Computed values

| Crystal | Space group | System | Functional | Remark | Result | observed |
|---|---|---|---|---|---|---|
| HfTa2Nb2 | C2/m, No. 12 | on the lattice of TiTa2Nb2 | HSE | - | average DOS within approximately ±0.2 eV of the Fermi level 1.037 states/eV per atom | - |
| WO3 | P-42_1m, No. 113 | -2.25% biaxial strain in the (100) plane | HSE | doubtful: two programs disagree under PBEsol | theoretical Eg 2.64 eV | unstrained WO3 (P21/c): band gap 2.7 eV |